## Hf2CN (Fd-3m), spin-orbit: if heavy
Ziman's formula (on r2SCAN's electron-phonon coupling, with PBEsol's spin-orbit correction) results
temperature coefficient of the phonon-limited resistivity at 300 K (r2SCAN, with any spin-orbit correction): 0.458 % per K

## NaSrCu2Sb2 (P-3m1), spin-orbit: if heavy
Ziman's formula (on r2SCAN's electron-phonon coupling, with PBEsol's spin-orbit correction) results
temperature coefficient of the phonon-limited resistivity at 300 K (r2SCAN, with any spin-orbit correction): 0.355 % per K

## CaZrSb (P4/nmm), spin-orbit: if heavy
Ziman's formula (on r2SCAN's electron-phonon coupling, with PBEsol's spin-orbit correction) results
temperature coefficient of the phonon-limited resistivity at 300 K (r2SCAN, with any spin-orbit correction): 0.360 % per K

## LaThAs2 (P4/mmm), spin-orbit: if heavy
Ziman's formula (on r2SCAN's electron-phonon coupling, with PBEsol's spin-orbit correction) results
temperature coefficient of the phonon-limited resistivity at 300 K (r2SCAN, with any spin-orbit correction): 0.354 % per K

## PdAgAu (Cmmm), spin-orbit: if heavy
Ziman's formula (on r2SCAN's electron-phonon coupling, with PBEsol's spin-orbit correction) results
temperature coefficient of the phonon-limited resistivity at 300 K (r2SCAN, with any spin-orbit correction): 0.349 % per K

## La2BiTe (R-3m), spin-orbit: if heavy
Ziman's formula (on r2SCAN's electron-phonon coupling, with PBEsol's spin-orbit correction) results
temperature coefficient of the phonon-limited resistivity at 300 K (r2SCAN, with any spin-orbit correction): 0.344 % per K

## Sc5SbTe5 (C2/m)
Ziman's formula (on r2SCAN's electron-phonon coupling, with PBEsol's spin-orbit correction) results
temperature coefficient of the phonon-limited resistivity at 300 K (r2SCAN, with any spin-orbit correction): 0.363 % per K

## W2RhPt3 (Cm)
Ziman's formula (on r2SCAN's electron-phonon coupling, with PBEsol's spin-orbit correction) results
temperature coefficient of the phonon-limited resistivity at 300 K (r2SCAN, with any spin-orbit correction): 0.357 % per K

## Pd5Ag3Au4 (Pmm2)
Ziman's formula (on r2SCAN's electron-phonon coupling, with PBEsol's spin-orbit correction) results
temperature coefficient of the phonon-limited resistivity at 300 K (r2SCAN, with any spin-orbit correction): 0.350 % per K

## Ac2MgIn (Fm-3m), spin-orbit: if heavy
Ziman's formula (on r2SCAN's electron-phonon coupling, with PBEsol's spin-orbit correction) results
temperature coefficient of the phonon-limited resistivity at 300 K (r2SCAN, with any spin-orbit correction): 0.342 % per K

## PdAgAu2 (P4/mmm), spin-orbit: if heavy
Ziman's formula (on r2SCAN's electron-phonon coupling, with PBEsol's spin-orbit correction) results
temperature coefficient of the phonon-limited resistivity at 300 K (r2SCAN, with any spin-orbit correction): 0.347 % per K

## PtAg2H2 (Cmcm), spin-orbit: if heavy
Ziman's formula (on r2SCAN's electron-phonon coupling, with PBEsol's spin-orbit correction) results
temperature coefficient of the phonon-limited resistivity at 300 K (r2SCAN, with any spin-orbit correction): 0.386 % per K

## CdInTe2 (R-3m), spin-orbit: if heavy
Ziman's formula (on r2SCAN's electron-phonon coupling, with PBEsol's spin-orbit correction) results
temperature coefficient of the phonon-limited resistivity at 300 K (r2SCAN, with any spin-orbit correction): 0.341 % per K

## Hf3Ta2CuSn3 (P63/mcm), spin-orbit: if heavy
Ziman's formula (on r2SCAN's electron-phonon coupling, with PBEsol's spin-orbit correction) results
temperature coefficient of the phonon-limited resistivity at 300 K (r2SCAN, with any spin-orbit correction): 0.346 % per K

## Sc3BiAs2 (P-3m1), spin-orbit: if heavy
Ziman's formula (on r2SCAN's electron-phonon coupling, with PBEsol's spin-orbit correction) results
temperature coefficient of the phonon-limited resistivity at 300 K (r2SCAN, with any spin-orbit correction): 0.372 % per K

## SrPtAl4Si2 (P4/mmm), spin-orbit: if heavy
Ziman's formula (on r2SCAN's electron-phonon coupling, with PBEsol's spin-orbit correction) results
temperature coefficient of the phonon-limited resistivity at 300 K (r2SCAN, with any spin-orbit correction): 0.392 % per K

## Zr2WN2 (P4/nmm), spin-orbit: if heavy
Ziman's formula (on r2SCAN's electron-phonon coupling, with PBEsol's spin-orbit correction) results
temperature coefficient of the phonon-limited resistivity at 300 K (r2SCAN, with any spin-orbit correction): 0.429 % per K

## Fe4Co3IrAl5Si3 (R3m), spin-orbit: if heavy
Ziman's formula (on r2SCAN's electron-phonon coupling, with PBEsol's spin-orbit correction) results
temperature coefficient of the phonon-limited resistivity at 300 K (r2SCAN, with any spin-orbit correction): 0.449 % per K

## Ta2WRe (Cmmm), spin-orbit: if heavy
Ziman's formula (on r2SCAN's electron-phonon coupling, with PBEsol's spin-orbit correction) results
temperature coefficient of the phonon-limited resistivity at 300 K (r2SCAN, with any spin-orbit correction): 0.364 % per K

## Zr4WGe3 (P-31m), spin-orbit: if heavy
Ziman's formula (on r2SCAN's electron-phonon coupling, with PBEsol's spin-orbit correction) results
temperature coefficient of the phonon-limited resistivity at 300 K (r2SCAN, with any spin-orbit correction): 0.360 % per K

## Rb2Au5In8 (P-3m1), spin-orbit: if heavy
Ziman's formula (on r2SCAN's electron-phonon coupling, with PBEsol's spin-orbit correction) results
temperature coefficient of the phonon-limited resistivity at 300 K (r2SCAN, with any spin-orbit correction): 0.342 % per K

## Na4AgAu (I422), spin-orbit: if heavy
Ziman's formula (on r2SCAN's electron-phonon coupling, with PBEsol's spin-orbit correction) results
temperature coefficient of the phonon-limited resistivity at 300 K (r2SCAN, with any spin-orbit correction): 0.345 % per K

## rock-salt HfN (Fm-3m)
Ziman's formula (on r2SCAN's electron-phonon coupling, with PBEsol's spin-orbit correction) results
temperature coefficient of the phonon-limited resistivity at 300 K (r2SCAN, with any spin-orbit correction): 0.399 % per K

## HfZrAl5Si (Imm2)
Ziman's formula (on r2SCAN's electron-phonon coupling, with PBEsol's spin-orbit correction) results
temperature coefficient of the phonon-limited resistivity at 300 K (r2SCAN, with any spin-orbit correction): 0.394 % per K

## Sc4AsTe3 (Cmmm)
Ziman's formula (on r2SCAN's electron-phonon coupling, with PBEsol's spin-orbit correction) results
temperature coefficient of the phonon-limited resistivity at 300 K (r2SCAN, with any spin-orbit correction): 0.360 % per K

## Sc2RhIr (P4/mmm), spin-orbit: if heavy
Ziman's formula (on r2SCAN's electron-phonon coupling, with PBEsol's spin-orbit correction) results
temperature coefficient of the phonon-limited resistivity at 300 K (r2SCAN, with any spin-orbit correction): 0.373 % per K

## TiP-type HfP, spin-orbit: if heavy
Ziman's formula (on r2SCAN's electron-phonon coupling, with PBEsol's spin-orbit correction) results
temperature coefficient of the phonon-limited resistivity at 300 K (r2SCAN, with any spin-orbit correction): 0.374 % per K

## Co2PdTe4 (Fd-3m)
Ziman's formula (on r2SCAN's electron-phonon coupling, with PBEsol's spin-orbit correction) results
temperature coefficient of the phonon-limited resistivity at 300 K (r2SCAN, with any spin-orbit correction): 0.360 % per K

## Pd2TeSe2 (R-3m), spin-orbit: if heavy
Ziman's formula (on r2SCAN's electron-phonon coupling, with PBEsol's spin-orbit correction) results
temperature coefficient of the phonon-limited resistivity at 300 K (r2SCAN, with any spin-orbit correction): 0.349 % per K

## Sc4SbS3 (P63/mmc)
Ziman's formula (on r2SCAN's electron-phonon coupling, with PBEsol's spin-orbit correction) results
temperature coefficient of the phonon-limited resistivity at 300 K (r2SCAN, with any spin-orbit correction): 0.372 % per K

## Pd2AgHg (I4/mmm), spin-orbit: if heavy
Ziman's formula (on r2SCAN's electron-phonon coupling, with PBEsol's spin-orbit correction) results
temperature coefficient of the phonon-limited resistivity at 300 K (r2SCAN, with any spin-orbit correction): 0.347 % per K

## ordered SnSb0.5As0.5 (R-3m), spin-orbit: if heavy
Ziman's formula (on r2SCAN's electron-phonon coupling, with PBEsol's spin-orbit correction) results
temperature coefficient of the phonon-limited resistivity at 300 K (r2SCAN, with any spin-orbit correction): 0.346 % per K